ωB97M-V/SMD//B3LYP-D4 gives aqueous-phase Si–N bond cleavage by H2O in the silicon nitride model cluster Si(OH)₂F-NHSiH₃ (associative pathway in pure water, 3 extra explicit H2O) (remark: this method missed its lab check; the change with temperature is unreliable; ωB97M-V's Si-N barriers are far below those from measured etch rates) an effective activation Gibbs energy at 80 °C (maximum rise above the lowest preceding minimum, reactants included) of 70.4 kJ mol⁻¹, a log10 of the per-bond transition state theory rate in s⁻¹ at 80 °C in pure H2O of 2.5, an effective activation Gibbs energy at 160 °C (maximum rise above the lowest preceding minimum, reactants included) of 86.4 kJ mol⁻¹ and a log10 of the per-bond transition state theory rate in s⁻¹ at 160 °C in pure H2O of 2.5. r²SCAN+rVV10 gives AlMe2Cl adsorbed on amorphous HfO2 with 6.7 OH per nm² (molecularly adsorbed at 0.84 per nm²) (remark: one small patch, and a learned potential made the glass) a q_ads (Bader, net) of 0.02 e and an E_vac(after adsorption) − E_vac(before adsorption) of 0.86 eV. one-shot HSE06 on r²SCAN+rVV10 orbitals and geometries predicts that a free-standing (11-20) film of 6 cation layers cut from α (corundum, R-3c) Al2O3 (indexed on a 4.8 × 4.8 × 13.0 Å cell, with 1 H2O taken up on each face per 36 Å² cell) (remark: not checked against measurements; sensitive to the arrangement of H; the k-mesh can miss a band edge) has an electron affinity E_vac − EC (bulk EC, avg. of both faces) of -0.31 eV. PW6B95-D3(BJ)//ωB97X-D3(BJ) predicts that the oxidative addition reaction Co(CH₂CHCH₂)(CO)₂ + Si₂H₆ → Co(CH₂CHCH₂)(SiH₃)₂(CO)₂ in the gas phase (remark: the same calculation in ωB97M-V missed its lab check on activation energies) has a 298 K activation enthalpy for the singlet channel measured from the separated-reactant asymptote of 25.7 kJ mol⁻¹. a collision-limit estimate on CCSD(T)//PBE0-D3(BJ) gives the gas-phase reaction Cu(acac)(thf) → Cu(acac) + THF (acac: acetylacetonato, thf: tetrahydrofuran) (remark: not checked against measurements) a log10 of the upper limit to the high-pressure-limit rate constant (s⁻¹) at 200 °C of 7.7, a log10 of the upper limit to the high-pressure-limit rate constant (s⁻¹) at 300 °C of 9.5 and a log10 of the upper limit to the high-pressure-limit rate constant (s⁻¹) at 400 °C of 10.8. HSE06-D3(BJ)//r²SCAN+rVV10 gives the reaction [C8H10O2Si]H* + RuO4 → [C8H10O2Si]ORuO2(OH)* at a full inhibitor layer of trimethoxy(phenyl)silane (bound by SiPh(OMe)3 + H* → SiC8H11O2* + CH4O; 2.1 per nm²), less one molecule per cell, on amorphous SiO₂ with 4.1 OH per 100 Å² of surface (cell footprint 1.45 nm²) (remark: not checked against measurements; a lower path may exist; its electronic state is in doubt; one patch of a glass that a learned potential made; the reference layer relaxed to a lower form; the slab has a lower form) an ETS relative to the separated reactants of 0.50 eV and an Ea from the adsorbed state of 1.18 eV. r²SCAN+rVV10//rev-vdW-DF2 predicts that the reaction N(CH3)2* → CH3NCH2* + H* on N-terminated ε-TaN(10-11) (remark: the same calculation in rev-vdW-DF2 missed its lab check) has a forward activation barrier from the adsorbed reactant of 1.02 eV. transition-state theory on r²SCAN+rVV10 gives the reaction Ru(tmm)(CO)3 → Ru(tmm)(CO)3* (between the inhibitors; Ru(tmm)(CO)3 = tricarbonyl(trimethylenemethane)ruthenium) at a full inhibitor layer of isopropanol (bound by iPrOH → C3H7O* + ½ H2; 3.8 per nm²) on clean Ru(0001) (1.57 nm² periodic slab, gas held at 10 Pa) (remark: not checked against measurements; from a constrained structure, not a true saddle; the top may be a constrained point on the way into the layer; with estimated vibrations) a log10 A (s⁻¹), reaction from the adsorbed state, 250 °C of 12.8 and a common logarithm of the forward reaction rate coefficient (per second, from the adsorbed state) at 250 °C of 3.8.